Ga5Al2As6Sb [R3m], neutral Sb interstitial, 42-atom cell, from the pure elements / r2SCAN+D3(BJ) (remark: doubtful: it includes the strain energy of another functional's geometry) / defect formation energy 3.84 eV
Te3As4 [R-3m], neutral Te vacancy (6-fold site), 49-atom cell / TASK / electronic density of states near the Fermi level (within about 0.4 eV) 0.327 states/eV per atom
Rh11PtCr4 [#139] / MS2 / electronic density of states near the Fermi level (within about 0.4 eV) 0.888 states/eV per atom / spin polarisation of the electronic states near the Fermi level 24.74 % / largest atomic spin magnetic moment 2.260 μ_B
ZnC [#194] / rev-vdW-DF2 / electronic density of states near the Fermi level (within about 0.4 eV) 0.144 states/eV per atom
Zn2IrSr [#166], (11-20) surface plane, thickness t = 8.6 Å / PBEsol / electronic density of states near the Fermi level (within about 0.2 eV) 0.419 states/eV per atom
CoPd2Cs2S4 [#69], neutral Cs vacancy defect, simulation box of 36 atoms / HSE06 (remark: doubtful) / calculated width of the largest electronic gap close to EF 1.358 eV
Mg2SeI2, neutral Mg vacancy in a sheet, 35-atom cell, from the pure elements / PBEsol+D3 (remark: doubtful: it includes the strain energy of another functional's geometry) / defect formation energy 4.80 eV
Cu4Ag2Ni [#160], (11-20) surface plane, thickness t = 4.0 Å / r2SCAN+rVV10 / largest atomic spin magnetic moment 0.785 μ_B